Calculated properties

Neutral Si_Mg in orthorhombic MgSiN2 (space group Pna2_1) (32-atom cell, chemical potentials of the pure elements) was studied in LAK (remark: doubtful: it includes the strain energy of another functional's geometry), where its formation energy E_f equals 5.12 eV.

Ni2GeSi (space group Pmc21) was studied in PET-OMat-S (machine-learned potential), where its average volume per atom equals 12.9 A^3/atom.

Within r²SCAN, a neutral Sn-on-Te antisite in rock-salt SnTe (space group Fm-3m) (32-atom cell) (remark: doubtful: the moment doesn't fit the electron count, so bands are partly filled on this k-mesh) is found to have a net spin magnetisation per cell of 0.506 μB and a max. atomic spin moment ms of 0.088 μB.

Within optB88-vdW, Sb substituting for Se (site 3 of 3) in Pt3SSe3Te2 (space group P3m1) (1 in 12) is found to have a density of states within about 0.4 eV of the Fermi energy of 0.304 states/eV per atom.

Within HSE, cubic CrKRb2F6 is found to have a net spin moment of 0.30 μ_B/atom.

Au_Rh in face-centered cubic Rh (substituted fraction x = 1/27) was studied in GGA-PBEsol, where its lattice constant a equals 3.791 Å, its average bond length at the dopant site (12 nearest neighbors) equals 2.718 Å and its relative change in volume per atom equals 0.932 %.

Within GGA-PBE, Ga2AlNAs2 (space group Imm2) (remark: doubtful: it includes the strain energy of another functional's geometry) is found to have an E_form of -0.31 eV/atom.

Within GGA-PBE, a (010)-oriented orthorhombic Zn2MgO3 surface (space group Imm2) (19.6 Å thick) is found to have an electron affinity χ of 4.58 eV.

B_C (next to 6 Mo) in trigonal Mo3NbC2N2 (space group P3m1) (substituted fraction x = 1/8) was studied in PET-OMAD-S (machine-learned potential), where its substitutional energy equals 0.20 eV.

monoclinic In6P2As3Sb (space group Cm) was studied in r²SCAN, where its calculated density equals 5.317 g cm⁻³, its average nearest-neighbor distance ⟨dNN⟩ equals 2.613 Å, its lattice constant a equals 7.469 Å, its lattice parameter b equals 12.94 Å, its cell parameter along the c axis equals 7.094 Å and its cell angle beta (conventional cell) equals 90.00 deg.

The (100) surface of LaFeSi (space group P4/nmm) (6.1 Å film) was studied in r2SCAN+rVV10, where its density of states within about 0.2 eV of the Fermi energy equals 0.530 states/eV per atom, its spin polarization near the Fermi level equals -18.27 % and its max. atomic spin moment ms equals 2.007 μB.

a (001)-oriented orthorhombic Zr2HfN3 surface (space group Immm) (19.3 Å thick) was studied in GGA-PBEsol, where its average nearest-neighbor distance ⟨dNN⟩ equals 2.216 Å, its extent of the slab's atomic coordinates along the surface normal equals 17.42 Å and its shortest interatomic distance equals 2.139 Å.

Within GGA-PBEsol, wolframite WNiO4 is found to have a shortest interatomic distance of 1.811 Å.

Na4MgTe2Cl2 (space group I4/mmm) was studied in PET-MAD-S 1.6 (machine-learned potential), where its E_form equals -1.42 eV/atom.

Within PBE+D3, C_N (site 2 of 6) in trigonal Al2GaN3 (space group P3m1) (4.17% C-doped) (remark: doubtful: the moment doesn't fit the electron count, so bands are partly filled on this k-mesh) is found to have a net spin magnetisation per cell of 0.516 μB and a max. atomic spin moment ms of 0.100 μB.

The (010) surface of Ga3P2As (space group Imm2) (11.7 Å film) was studied in HSE06@PBE, where its calculated Eg^dir equals 2.249 eV.